formula	symmetry	case	method	remark	result
AlB3P4	R3m	-	LDA	-	cell volume per atom 13 Å^3/atom
YVOSe2	C2/m	-	HSE	doubtful	computed band gap 0.5 eV
monoclinic ordered Hf0.5Zr0.5SeTe	C2/m	-	rev-vdW-DF2	-	near-Fermi-level density of states (DOS, window half-width ≈ 0.2 eV) 0.147 states/eV per atom
HfNbWAl9	Fmm2	-	r²SCAN	-	formation energy from the elements -0.4 eV per atom
In4AlSb5	I-4m2	-	GGA-PBEsol	-	formation energy from the elements -0.1 eV per atom
Zn2As2O7	C2/c	-	GGA-PBEsol	without LO-TO splitting	maximum zone-center phonon frequency (no LO-TO splitting) 918 cm^-1
tetragonal CuPd2Fe	P4/mmm	ε_[001] = +1.5%, uniaxial	HISS	doubtful: it relaxed to a cell whose proportions differ from the given one's by over 8%	net magnetic moment μ 1.0 Bohr magnetons per atom
Na3HgF6	R3	at 12 GPa	vdW-DF-cx	doubtful: the average over energy may be far from the value at the Fermi level itself, and can even change the other way	near-Fermi-level density of states (DOS, window half-width ≈ 0.2 eV) 0.938 states/eV per atom
tetragonal CuFeN	P4/nmm	under 12 GPa pressure	r²SCAN	without LO-TO splitting	maximum zone-center phonon frequency (no LO-TO splitting) 565 cm^-1
orthorhombic AlNiMo3Nb3	Pmm2	-	GGA-PBEsol	doubtful	dimensionless electron–phonon coupling λel-ph 1.161; electronic MFP λe (T = 300 K) 1.061 nm
tetragonal ordered Mg0.5Cd0.5Se	I4_1/amd	-	GGA-PBEsol	-	computed band gap 0.2 eV
ε1-Cu3Ge	-	+3% (010) biaxial strain, out-of-plane dimension fixed	r²SCAN	-	average distance from each atom to its closest neighbor 2.612 Å; shortest Ge nearest-neighbour distance 2.621 Å; maximum distance from Ge to its first-shell neighbors 2.730 Å